Simulation summary

Formula & Symmetry & System & Theory & Remark & Substitutional energy [eV] \\
\hline
Cs2CuBrCl6 & I4/mmm & I substituting for Br, 1 in 4 & MACE-MPA-0 (machine-learned potential) & - & -0.10 \\
Ti2Pt2Cu2InAl & P-4m2 & Nb atom occupying a Ti lattice site (NbTi) (14-fold site), sublattice concentration 1/8 & BEEF-vdW & - & 0.75 \\
alpha-PbO2 & Pbcn & Cr atom occupying a Pb lattice site (CrPb), sublattice concentration 1/8 & r2SCAN & doubtful & -2.36 \\
tantalum tungsten vanadium carbide Ta2WV3C6 & P-1 & Cr atom occupying a vanadium lattice site (Cr_V) (site 2 of 2), sublattice concentration 1/6 & r2SCAN & doubtful & 1.06 \\